Calculated properties

tetragonal Zr₂Si (I4/mcm, #140), interstitial C (Cᵢ) by r2SCAN + defect scattering theory (remark: not checked against measurements) => residual resistivity in the dilute limit (averaged over directions) 39.0 μΩ cm per at.%, residual resistivity in the dilute limit (along a) 51.2 μΩ cm per at.%, residual resistivity in the dilute limit (along c) 14.5 μΩ cm per at.%
defective α-AlF₃(011̄2) surface with one AlF₃ added as an ad-unit, reaction Al* + 3 F* + 3 H2(g) → AlH3(g) + 3 HF(g) at the added Al atom (originally bonded to 5 F), lateral cell area of 1.92 nm² by r2SCAN+rVV10 (remark: this method missed its lab check on which materials etch) => overall reaction energy per atom removed 8.86 eV
a-SiO₂ with a surface OH coverage of 4.1 per nm², reaction [C2H5O]* + MoO2Cl2 → Cl* + [C2H5O]MoO2Cl at a full inhibitor layer of ethanol (bound by EtOH + OH* → C2H5O* + H2O; 3.4 per nm²), 10 Pa gas pressure, 1.45 nm² cell by transition-state theory on optB88-vdW//r2SCAN+rVV10 (remark: not checked against measurements; an unconfirmed saddle; one patch of a glass that a learned potential made; the slab has a lower form; with estimated vibrations) => log10 of the net rate per site in s⁻¹, ignoring competing reactions (250 °C) -5.7, log10 of the net rate per site in s⁻¹, ignoring competing reactions (400 °C) -4.7, log10 of the net rate per site in s⁻¹, ignoring competing reactions (550 °C) -4.0
short-circuited Cr/BaTiO₃/Cr heterostructure (tetragonal P4mm film, all layers (001)-oriented), 17 cation planes thick, ending in BaO, bcc Cr strained to fit the film, abrupt single-domain model, polarity named as it started, at the interface that the polarization points away from by r2SCAN+rVV10 (remark: not checked against measurements; the film lost most of its polarization as it relaxed) => distance from the film's outermost cations to the electrode's first plane 2.53 Å, buckling of the electrode's first plane 0.40 Å, Bader charge of the nearer half of the electrode 2.09 e/nm², mean Bader charge of the film's outermost O -1.25 e, greatest height of the film's O beyond its outermost cations 0.57 Å
cubic Cu (Fm3̄m, #225), S bound to a monovacancy, equilibrium vacancies, 1 bar H₂S + 1 bar H₂, compound formation excluded by RPBE on rescaled r2SCAN geometries (remark: not checked against measurements) => log10 of the solubility in S atoms per host atom (100 °C) -16.2, log10 of the solubility in S atoms per host atom (400 °C) -9.6, log10 of the solubility in S atoms per host atom (800 °C) -6.4
surface-bound SiH₂I on silicon-terminated C54-TiSi₂(111) by RPBE//rev-vdW-DF2 (remark: the same calculation in rev-vdW-DF2 missed its lab check) => formation energy (against SiH4(g), HI(g) and H2(g)) -0.79 eV
N₂H₄* → NH₂NH* + H* on Mo(110) already carrying 12.5 × 10¹⁴ NH/cm², simulation cell of 1.12 nm² in the surface plane by harmonic transition-state theory on rev-vdW-DF2 (remark: this method missed its lab check on clean surfaces' barriers; the barrier may be too high, as the path starts above the reactants' lowest state) => log10 of the forward rate constant in s⁻¹ (200 °C) 3.6, log10 of the forward rate constant in s⁻¹ (300 °C) 5.1, log10 of the forward rate constant in s⁻¹ (400 °C) 6.1, log10 of the backward rate constant in s⁻¹ (300 °C, per site at unit coverages) -0.1
e + Rh(OAc) → Rh+ + OAc- + e (ion-pair production, gas phase) by PBE0-D3(BJ)//ωB97X-D3(BJ) (remark: not checked against measurements; an atom's spin-orbit lowering may be too small) => thermochemical threshold energy at 0 K 7.89 eV
bare TiN(100), surface Ti atom (bonded to 5 N, and to Cl of the adsorbate; 0.1 Å above the adsorbate-free surface's top heavy atom; one of 2 alike) beside reacted Cl2 (split into 2 × Cl (on Ti)), coverage 0.86 per nm² by RPBE ΔSCF on r2SCAN+rVV10 geometries (remark: its lab check passed, but had no case like this; its calibration, in a metal, may not carry over; other products may be lower) => core-level Ti 2p3/2 binding energy (from the Fermi level, calibrated to one measured line) 455.28 eV
the aqueous cleavage of the Si-N bond of SiH3-NHSiH3 (a cluster model of hydrogen-rich nitride or polysilazane) by water, 3 further explicit waters, in pure water, associative path by ωB97M-V/SMD//B3LYP-D4 (remark: this method missed its lab check; ωB97M-V's Si-N barriers are far below those from measured etch rates) => Gibbs energy barrier at 25 °C (largest rise from the reactants or any minimum reached first) 99.1 kJ/mol, log10 of the Eyring rate per bond in s⁻¹ (25 °C, in pure water) -4.6
Rh(C2H4)Cp adsorbed on Rh(211) by optB88-vdW//rev-vdW-DF2 (remark: the same calculation in rev-vdW-DF2 missed its lab check) => formation energy (against Rh(s), CH4(g) and H2(g)) 5.30 eV
gaseous BI, name: boron monoiodide by r2SCAN-D4//ωB97X-D3(BJ) (remark: not checked against measurements) => vertical electron affinity 0.57 eV, adiabatic electron affinity 0.80 eV, anion vertical detachment energy 1.00 eV
CH3F adsorbed on Pt(111) by RPBE//rev-vdW-DF2 (remark: the same calculation in rev-vdW-DF2 missed its lab check) => adsorption energy (negative if bound) 0.13 eV, formation energy (against CH4(g), HF(g) and H2(g)) 1.34 eV
amorphous InGaZnO4 of low density (5.53 g/cm³), Zn atom (bonded to 4 O; 3.60 Å from the defect) at an O vacancy holding two H (charge +2; as one H on metal and a hydroxyl; the missing O was bonded to 2 In and 2 Zn; nearest metals In at 1.9 Å, In at 2.1 Å, Zn at 2.4 Å, Zn at 3.1 Å and Ga at 3.6 Å) by LAK on r2SCAN geometries (remark: such values missed their lab check; a learned potential made the glass) => quadrupole coupling C_Q of ⁶⁷Zn 35.8 MHz
reaction Mo((CH3)3CN)(N(CH3)2)2* → Mo(N(CH3)2)2* + (CH3)3CN* on Si-terminated tetragonal MoSi2(112) by harmonic transition-state theory on r2SCAN+rVV10//rev-vdW-DF2 (remark: the same calculation in rev-vdW-DF2 missed its lab check on barriers; the barrier may be far too high, as the path may not begin at the reactant's lowest pose) => log10 of the forward rate constant in s⁻¹ (200 °C) 2.6, log10 of the forward rate constant in s⁻¹ (300 °C) 4.4, log10 of the forward rate constant in s⁻¹ (400 °C) 5.7, log10 of the backward rate constant in s⁻¹ (300 °C, per site at unit coverages) -3.9
a free-standing (100) film of 12 cation layers cut from polar orthorhombic (Pmn21) HfO2, indexed on a 3.4 × 5.1 × 3.8 Å cell, bare by r2SCAN+rVV10 (remark: not checked against measurements; the k-mesh can miss a band edge) => ionisation energy (mean of both faces) 5.63 eV, electron affinity (mean of both faces) 1.98 eV, calculated band gap (counting any surface states) 3.66 eV
diamond cubic Si (Fd-3m), Bi on Si's site next to C on Si's site, charge 0, C3v symmetry, local vibrational mode: the only one, 2-fold degenerate by r2SCAN => isotope shift of the harmonic wavenumber (¹³C in place of ¹²C at the defect's C) -21.6 cm-1
1,3-dimethylimidazol-2-ylidene adsorbed on hydroxylated monoclinic ZrO2(-111), with 4.5 bridging OH per nm², molecular adsorption, coverage 0.75 nm⁻² by rev-vdW-DF2//r2SCAN+rVV10 (remark: not checked against measurements; a bond of the surface opens) => adsorption energy (negative if bound) -1.41 eV
SiHCl₃ over fluorinated β-Ga₂O₃(010) bearing F at 2.9 nm⁻² in terminal and 8.7 nm⁻² in bridging sites, molecular adsorption, coverage 0.73 nm⁻² by r2SCAN+rVV10 (remark: not checked against measurements; the surface is metastable, as it has a lower form; at best metastable, as a reacted form is lower in r2SCAN+rVV10) => adsorption energy (negative if bound) -0.90 eV
lone Ta atom on a substrate-free pristine InSe single layer, in its adsorbed configuration by r2SCAN+rVV10 (remark: this method missed its lab check; the atom pulls one of the sheet's from its place) => distance from the sheet's mid-plane 2.90 Å
the reaction cyclo[CH(SiH)CHCHCHCH]* → cyclo[CH(Si)CHCHCHCH]* + H* on Ni/Si-terminated NiSi(111) by RPBE//rev-vdW-DF2 (remark: not checked against measurements) => reaction energy (each species adsorbed separately) -0.76 eV
free-standing (1̄01) slab of monoclinic (P21/c) Hf₀.₅Zr₀.₅O₂ with 8 cation layers, alternating Hf/Zr layers, coverage of 1 HF per 35 Å² surface cell on each side by r2SCAN+rVV10 (remark: the same calculation in HSE06 missed its lab check; sensitive to the arrangement of H; the k-mesh can miss a band edge) => ionisation energy (from the bulk band edge, mean of both faces) 7.62 eV
Mo_1 on monolayer WS₂ by r2SCAN+rVV10 (remark: this method missed its lab check on barriers; functionals disagree on its spin) => hopping diffusion barrier in the easiest direction 0.081 eV
gaseous BH2(OH2), name: aquadihydridoboron by binary-encounter-Bethe (BEB) theory on Hartree-Fock orbitals with an ωB97M-V threshold (remark: not checked against measurements) => electron-impact ionization rate coefficient (Maxwellian electrons, kT = 2 eV) 8e-16 m³/s, electron-impact ionization rate coefficient (Maxwellian electrons, kT = 3 eV) 3.4e-15 m³/s, electron-impact ionization rate coefficient (Maxwellian electrons, kT = 5 eV) 1.3e-14 m³/s, electron-impact ionization rate coefficient (Maxwellian electrons, kT = 10 eV) 5e-14 m³/s